Relaxed structures from a DFT study of V on Si's site at the threading edge (a-type) dislocation in SiC (P63mc)

They can include metastable forms and reference structures, such as a clean host or a free molecule. Learned potentials proposed many of the starting structures, and made any amorphous part.

The defect in the perfect supercell (C240Si239V, charge -1, net moment 2 μB), relaxed in r2SCAN:
480
Lattice="15.3883 -15.992 0 15.3883 15.992 0 0 0 10.0766" pbc="T T T"
Si 16.927 -13.335 0.014
Si 0.007 0.004 0.014
Si 3.071 0.004 0.014
C 13.849 -13.327 1.886
C 16.927 -13.31 1.908
C 12.311 -10.661 1.888
C 15.386 -10.655 1.884
C 18.469 -10.655 1.884
C 7.696 -7.998 1.887
C 10.772 -7.996 1.887
C 13.848 -7.993 1.887
C 16.927 -7.993 1.886
C 20.006 -7.993 1.887
C 6.158 -5.334 1.887
C 9.234 -5.332 1.887
C 12.311 -5.329 1.887
C 15.388 -5.329 1.886
C 18.466 -5.329 1.886
C 21.544 -5.329 1.887
C 24.62 -5.332 1.887
C 4.621 -2.671 1.885
C 7.697 -2.667 1.886
C 10.773 -2.665 1.887
C 13.85 -2.664 1.887
C 16.927 -2.664 1.887
C 20.004 -2.664 1.887
C 23.081 -2.665 1.887
C 26.158 -2.667 1.886
C 3.092 -0.009 1.908
C 6.162 -0.001 1.885
C 9.237 0 1.887
C 12.313 0 1.887
C 15.389 0.001 1.887
C 18.466 0.001 1.887
C 21.542 0 1.887
C 24.618 0 1.887
C 27.692 -0.001 1.885
C 30.762 -0.009 1.908
C 4.617 2.665 1.887
C 7.695 2.665 1.888
C 10.773 2.665 1.887
C 13.85 2.665 1.887
C 16.927 2.666 1.887
C 20.005 2.665 1.887
C 23.082 2.665 1.887
C 26.16 2.665 1.888
C 6.155 5.331 1.888
C 9.233 5.33 1.887
C 12.311 5.33 1.887
C 15.388 5.33 1.887
C 18.466 5.33 1.887
C 21.544 5.33 1.887
C 24.622 5.33 1.887
C 7.694 7.996 1.887
C 10.771 7.994 1.887
C 13.849 7.995 1.887
C 16.927 7.995 1.888
C 20.006 7.995 1.887
C 12.308 10.658 1.887
C 15.388 10.66 1.888
C 18.467 10.66 1.888
C 13.845 13.321 1.885
C 16.927 13.326 1.887
Si 15.391 -14.217 2.526
Si 13.853 -11.552 2.519
Si 16.927 -11.541 2.521
Si 9.235 -8.886 2.518
Si 12.312 -8.886 2.518
Si 15.388 -8.884 2.517
Si 18.467 -8.884 2.517
Si 21.542 -8.886 2.518
Si 7.695 -6.22 2.518
Si 10.773 -6.22 2.518
Si 13.849 -6.218 2.518
Si 16.927 -6.219 2.517
Si 20.005 -6.218 2.518
Si 23.082 -6.22 2.518
Si 6.156 -3.555 2.518
Si 9.233 -3.554 2.518
Si 12.311 -3.553 2.518
Si 15.388 -3.553 2.517
Si 18.466 -3.553 2.517
Si 21.544 -3.553 2.518
Si 24.621 -3.554 2.518
Si 1.539 -0.886 2.526
Si 4.625 -0.894 2.521
Si 7.695 -0.889 2.518
Si 10.773 -0.888 2.518
Si 13.85 -0.888 2.518
Si 16.927 -0.888 2.518
Si 20.005 -0.888 2.518
Si 23.082 -0.888 2.518
Si 26.159 -0.889 2.518
Si 29.23 -0.894 2.522
Si 3.076 1.775 2.526
Si 6.152 1.775 2.519
Si 9.231 1.776 2.518
Si 12.31 1.777 2.518
Si 15.388 1.777 2.518
Si 18.466 1.777 2.518
Si 21.544 1.777 2.518
Si 24.623 1.776 2.518
Si 27.703 1.775 2.519
Si 4.613 4.44 2.519
Si 7.692 4.441 2.519
Si 10.771 4.442 2.518
Si 13.849 4.443 2.518
Si 16.927 4.443 2.518
Si 20.005 4.443 2.518
Si 23.084 4.442 2.518
Si 26.163 4.441 2.518
Si 9.232 7.106 2.518
Si 12.31 7.108 2.518
Si 15.388 7.108 2.518
Si 18.466 7.108 2.518
Si 21.544 7.107 2.518
Si 10.771 9.772 2.518
Si 13.85 9.774 2.518
Si 16.927 9.775 2.519
Si 20.005 9.774 2.518
Si 12.31 12.437 2.518
Si 15.389 12.441 2.519
Si 18.466 12.441 2.519
C 15.388 -14.215 4.417
C 13.851 -11.549 4.414
C 16.927 -11.528 4.402
C 9.235 -8.886 4.413
C 12.311 -8.883 4.413
C 15.387 -8.877 4.411
C 18.468 -8.877 4.411
C 21.543 -8.884 4.413
C 7.697 -6.222 4.412
C 10.774 -6.219 4.412
C 13.849 -6.215 4.412
C 16.927 -6.215 4.412
C 20.005 -6.215 4.412
C 23.081 -6.22 4.412
C 6.162 -3.56 4.412
C 9.237 -3.556 4.412
C 12.312 -3.552 4.412
C 15.389 -3.552 4.412
C 18.466 -3.552 4.412
C 21.542 -3.552 4.412
C 24.618 -3.556 4.412
C 1.539 -0.89 4.418
C 4.636 -0.9 4.402
C 7.702 -0.891 4.412
C 10.776 -0.889 4.412
C 13.851 -0.888 4.412
C 16.927 -0.887 4.412
C 20.003 -0.888 4.412
C 23.078 -0.889 4.412
C 26.152 -0.891 4.412
C 29.219 -0.9 4.402
C 3.079 1.777 4.417
C 6.156 1.775 4.414
C 9.235 1.776 4.413
C 12.312 1.777 4.413
C 15.389 1.777 4.413
C 18.466 1.777 4.413
C 21.543 1.777 4.413
C 24.62 1.776 4.413
C 27.698 1.775 4.414
C 4.615 4.443 4.414
C 7.694 4.442 4.413
C 10.772 4.442 4.413
C 13.85 4.442 4.413
C 16.927 4.442 4.413
C 20.005 4.442 4.413
C 23.083 4.442 4.413
C 26.161 4.442 4.413
C 9.232 7.106 4.413
C 12.31 7.107 4.413
C 15.388 7.107 4.413
C 18.466 7.107 4.413
C 21.545 7.107 4.413
C 10.769 9.77 4.412
C 13.848 9.771 4.413
C 16.927 9.772 4.413
C 20.006 9.771 4.413
C 12.305 12.432 4.412
C 15.387 12.437 4.414
C 18.468 12.437 4.414
Si 13.855 -13.33 5.043
Si 16.927 -13.309 5.041
Si 12.315 -10.663 5.037
Si 15.39 -10.656 5.039
Si 18.465 -10.656 5.039
Si 7.697 -7.998 5.037
Si 10.774 -7.997 5.037
Si 13.85 -7.993 5.037
Si 16.927 -7.994 5.036
Si 20.005 -7.993 5.037
Si 6.158 -5.333 5.037
Si 9.235 -5.332 5.036
Si 12.311 -5.329 5.036
Si 15.389 -5.329 5.036
Si 18.466 -5.329 5.036
Si 21.543 -5.329 5.036
Si 24.62 -5.332 5.036
Si 4.622 -2.668 5.04
Si 7.697 -2.667 5.036
Si 10.773 -2.665 5.036
Si 13.85 -2.665 5.036
Si 16.927 -2.664 5.036
Si 20.004 -2.665 5.036
Si 23.081 -2.665 5.036
Si 26.158 -2.667 5.036
Si 3.093 -0.009 5.042
Si 6.16 -0.004 5.04
Si 9.236 -0.001 5.037
Si 12.312 0 5.036
Si 15.389 0.001 5.036
Si 18.466 0.001 5.036
Si 21.543 0 5.036
Si 24.619 -0.001 5.037
Si 27.695 -0.004 5.04
Si 30.762 -0.009 5.042
Si 4.611 2.662 5.043
Si 7.691 2.663 5.038
Si 10.771 2.665 5.037
Si 13.849 2.666 5.037
Si 16.927 2.666 5.037
Si 20.005 2.666 5.037
Si 23.084 2.665 5.037
Si 26.163 2.663 5.038
Si 6.152 5.329 5.037
Si 9.23 5.329 5.037
Si 12.309 5.33 5.037
Si 15.388 5.332 5.037
Si 18.466 5.331 5.037
Si 21.545 5.33 5.037
Si 24.624 5.329 5.037
Si 7.692 7.995 5.037
Si 10.77 7.994 5.037
Si 13.849 7.997 5.037
Si 16.927 7.998 5.037
Si 20.006 7.997 5.037
Si 12.308 10.659 5.037
Si 15.388 10.664 5.038
Si 18.467 10.664 5.038
Si 13.844 13.324 5.04
Si 16.927 13.332 5.043
C 13.847 -13.325 6.929
C 16.927 -13.205 6.888
C 12.308 -10.659 6.926
C 15.375 -10.635 6.927
C 18.48 -10.635 6.927
C 7.696 -8 6.925
C 10.772 -7.995 6.925
C 13.845 -7.985 6.925
C 16.927 -7.988 6.924
C 20.01 -7.985 6.925
C 6.162 -5.341 6.925
C 9.235 -5.332 6.925
C 12.31 -5.327 6.925
C 15.388 -5.327 6.925
C 18.466 -5.327 6.925
C 21.545 -5.327 6.925
C 24.619 -5.332 6.925
C 4.633 -2.691 6.927
C 7.701 -2.669 6.925
C 10.775 -2.665 6.925
C 13.851 -2.664 6.925
C 16.927 -2.663 6.925
C 20.004 -2.664 6.925
C 23.08 -2.665 6.925
C 26.154 -2.669 6.925
C 3.183 -0.061 6.888
C 30.672 -0.061 6.888
C 6.185 -0.002 6.927
C 9.245 0 6.925
C 12.316 0.001 6.925
C 15.39 0.001 6.925
C 18.465 0.001 6.925
C 21.539 0.001 6.925
C 24.61 0 6.925
C 27.67 -0.002 6.927
C 4.619 2.667 6.929
C 7.698 2.666 6.926
C 10.774 2.665 6.926
C 13.851 2.665 6.925
C 16.927 2.665 6.925
C 20.004 2.665 6.925
C 23.08 2.665 6.926
C 26.157 2.666 6.926
C 6.158 5.333 6.926
C 9.234 5.33 6.926
C 12.311 5.33 6.926
C 15.389 5.33 6.926
C 18.466 5.33 6.926
C 21.544 5.33 6.926
C 24.621 5.33 6.926
C 7.695 7.997 6.925
C 10.77 7.992 6.925
C 13.849 7.993 6.926
C 16.927 7.993 6.926
C 20.006 7.993 6.926
C 12.305 10.651 6.925
C 15.387 10.656 6.926
C 18.467 10.656 6.926
C 13.834 13.301 6.927
C 16.927 13.323 6.929
Si 12.314 -12.44 7.556
Si 15.395 -12.422 7.551
Si 18.46 -12.422 7.551
Si 10.773 -9.774 7.556
Si 13.845 -9.763 7.556
Si 16.927 -9.769 7.554
Si 20.009 -9.763 7.556
Si 9.234 -7.109 7.556
Si 12.309 -7.104 7.556
Si 15.388 -7.105 7.555
Si 18.467 -7.105 7.555
Si 21.545 -7.104 7.556
Si 4.623 -4.452 7.556
Si 7.696 -4.444 7.556
Si 10.772 -4.441 7.556
Si 13.849 -4.441 7.556
Si 16.927 -4.441 7.556
Si 20.005 -4.441 7.556
Si 23.083 -4.441 7.556
Si 26.159 -4.444 7.556
Si 3.095 -1.78 7.551
Si 6.159 -1.779 7.555
Si 9.235 -1.777 7.556
Si 12.312 -1.776 7.556
Si 15.389 -1.776 7.556
Si 18.466 -1.776 7.556
Si 21.543 -1.776 7.556
Si 24.619 -1.777 7.556
Si 27.696 -1.779 7.555
V 1.539 0.888 7.567
Si 4.627 0.875 7.551
Si 7.705 0.887 7.556
Si 10.776 0.888 7.556
Si 13.851 0.889 7.556
Si 16.927 0.889 7.556
Si 20.003 0.889 7.556
Si 23.078 0.888 7.556
Si 26.15 0.887 7.556
Si 29.228 0.875 7.551
Si 6.152 3.552 7.556
Si 9.232 3.553 7.556
Si 12.311 3.554 7.556
Si 15.389 3.554 7.556
Si 18.466 3.554 7.556
Si 21.544 3.554 7.556
Si 24.623 3.553 7.556
Si 7.693 6.218 7.556
Si 10.77 6.217 7.556
Si 13.849 6.219 7.556
Si 16.927 6.219 7.556
Si 20.005 6.219 7.556
Si 23.084 6.217 7.556
Si 9.232 8.883 7.556
Si 12.308 8.88 7.556
Si 15.388 8.884 7.557
Si 18.466 8.884 7.557
Si 21.547 8.88 7.556
Si 13.843 11.54 7.556
Si 16.927 11.553 7.557
Si 15.372 14.212 7.551
C 12.309 -12.437 9.452
C 15.388 -12.433 9.452
C 18.466 -12.433 9.452
C 10.771 -9.772 9.451
C 13.846 -9.768 9.451
C 16.927 -9.769 9.45
C 20.008 -9.768 9.451
C 9.233 -7.108 9.451
C 12.309 -7.105 9.451
C 15.388 -7.105 9.45
C 18.467 -7.105 9.45
C 21.545 -7.105 9.451
C 4.619 -4.448 9.451
C 7.695 -4.444 9.451
C 10.772 -4.441 9.451
C 13.85 -4.441 9.451
C 16.927 -4.441 9.45
C 20.005 -4.441 9.451
C 23.083 -4.441 9.451
C 26.159 -4.444 9.451
C 3.082 -1.78 9.453
C 6.158 -1.779 9.45
C 9.235 -1.777 9.451
C 12.312 -1.776 9.451
C 15.389 -1.776 9.451
C 18.466 -1.776 9.451
C 21.543 -1.776 9.451
C 24.62 -1.777 9.451
C 27.696 -1.779 9.45
C 4.62 0.886 9.453
C 7.7 0.889 9.451
C 10.775 0.889 9.451
C 13.851 0.889 9.451
C 16.927 0.889 9.451
C 20.004 0.889 9.451
C 23.079 0.889 9.451
C 26.155 0.889 9.451
C 29.234 0.886 9.453
C 6.157 3.555 9.452
C 9.235 3.554 9.451
C 12.312 3.553 9.451
C 15.389 3.553 9.451
C 18.466 3.553 9.451
C 21.543 3.553 9.451
C 24.62 3.554 9.451
C 7.695 6.22 9.451
C 10.772 6.218 9.451
C 13.85 6.218 9.451
C 16.927 6.218 9.451
C 20.005 6.218 9.451
C 23.082 6.218 9.451
C 9.233 8.884 9.451
C 12.31 8.881 9.451
C 15.388 8.882 9.452
C 18.466 8.882 9.452
C 21.545 8.881 9.451
C 13.847 11.544 9.451
C 16.927 11.547 9.452
C 15.384 14.212 9.453
C 1.539 0.888 9.587
Si 13.855 -13.33 10.071
Si 12.312 -10.663 10.075
Si 15.388 -10.664 10.073
Si 18.467 -10.664 10.073
Si 7.695 -7.997 10.075
Si 10.772 -7.997 10.075
Si 13.849 -7.996 10.074
Si 16.927 -7.997 10.074
Si 20.006 -7.996 10.074
Si 6.155 -5.332 10.075
Si 9.232 -5.331 10.074
Si 12.31 -5.33 10.074
Si 15.388 -5.331 10.074
Si 18.466 -5.331 10.074
Si 21.545 -5.33 10.074
Si 24.622 -5.331 10.074
Si 4.614 -2.665 10.073
Si 7.693 -2.665 10.074
Si 10.771 -2.665 10.074
Si 13.849 -2.665 10.074
Si 16.927 -2.665 10.074
Si 20.005 -2.665 10.074
Si 23.083 -2.665 10.074
Si 26.162 -2.665 10.074
Si 6.154 0.001 10.073
Si 9.233 0.001 10.075
Si 12.311 0 10.075
Si 15.389 0 10.075
Si 18.466 0 10.075
Si 21.543 0 10.075
Si 24.621 0.001 10.075
Si 27.701 0.001 10.073
Si 4.611 2.662 10.071
Si 7.692 2.665 10.075
Si 10.771 2.665 10.075
Si 13.85 2.666 10.075
Si 16.927 2.666 10.075
Si 20.005 2.666 10.075
Si 23.083 2.665 10.075
Si 26.162 2.665 10.075
Si 6.154 5.329 10.075
Si 9.232 5.33 10.075
Si 12.31 5.33 10.075
Si 15.388 5.331 10.075
Si 18.466 5.331 10.075
Si 21.544 5.33 10.075
Si 24.622 5.33 10.075
Si 7.694 7.995 10.075
Si 10.772 7.995 10.075
Si 13.85 7.996 10.075
Si 16.927 7.996 10.075
Si 20.005 7.996 10.075
Si 12.311 10.66 10.075
Si 15.389 10.662 10.075
Si 18.466 10.662 10.075
Si 13.852 13.327 10.073
Si 16.927 13.332 10.072
